First-principles data

When S3Se2TeZr3 [P3m1, #156] (+1.6% (0001) biaxial strain) is calculated with HSE06+D3(BJ), the computed bandgap energy is 0.0 eV. We ran HSE06 hybrid DFT on Cd4Cu2OS5 [C2/m, #12] (5 GPa) and found that its computed bandgap energy is 0.0 eV. We ran HSE06 hybrid DFT on Cd5Se4Te2Zn [P3m1, #156] and found that its computed bandgap energy is 0.9 eV. When Zr2Co3Ni [R-3m] (+1.5% biaxial strain in the (10-10) plane, other dimensions held) is calculated with r²SCAN+SOC, the electronic density of states near the Fermi level (within about 0.2 eV) is 1.282 states/eV per atom. We ran DFT (PBEsol) on Li8O8SnTi [Amm2, #38] and found that its enthalpy of formation is -2.2 eV atom⁻¹. When Al4As3In2Sb3 [P3m1, #156] is calculated with r²SCANh, the computed min. direct gap is 0.643 eV. We ran DFT (PBEsol) on Ir3MoSi5 [P3m1, #156] and found that its enthalpy of formation is -0.5 eV atom⁻¹. We ran r²SCAN+D3(BJ) on Cl2OSe [P2_1/m, #11] (1.5 GPa) and found that its longest Se bond length in the first coordination shell is 1.610 angstrom and its volumetric strain is -9.882 %. We ran DFT (PBEsol) on ordered Sc0.6Ga0.4N [I-4m2, #119] (-3.6% (001) biaxial strain, out-of-plane dimension fixed) and found that its mh* (harmonic average over directions) is 0.948 m_0, its strain energy per atom is 39.72 meV atom⁻¹ and its average of the two in-plane principal stresses (tension taken as positive) is -14.34 GPa. We ran PBEsol+DMFT on Se2SnTe2V [P2/m, #10] (remark: not the ground state) and found that its computed bandgap energy is 0.0 eV. When SbSe2Sn [P2_1/m, #11] (-1.5% (001) biaxial strain) is calculated with SevenNet-l3i5 (machine-learned potential), the average volume per atom is 28 A^3/atom. We ran HSE06 hybrid DFT on Au2SSe2Si [Cmc2_1, #36] (remark: doubtful: it relaxed to a cell whose proportions differ from the given one's by over 8%) and found that its enthalpy of formation is -0.3 eV atom⁻¹. We ran MACE-MPA-0 (machine-learned potential) on Pd5Sn2 [P4/mmm] and found that its average volume per atom is 18 A^3/atom. When Mn4NO [I4_1md, #109] is calculated with optB86b-vdW (remark: not the ground state), the net magnetic moment μ is 1.4 μB/atom. We ran MACE-MPA-0 (machine-learned potential) on CrMo2N5W2 [P3m1, #156] (5 GPa) and found that its average volume per atom is 10 A^3/atom. We ran MACE-MPA-0 (machine-learned potential) on Fe4CoGa2 [R-3m] and found that its G_VRH is 70.19 GPa, its Young's modulus (Voigt–Reuss–Hill average) is 182.5 GPa, its elastic tensor component C11 is 289.6 GPa, its elastic tensor component C12 is 117.2 GPa, its elastic tensor component C13 is 73.35 GPa and its elastic tensor component C33 is 266.0 GPa.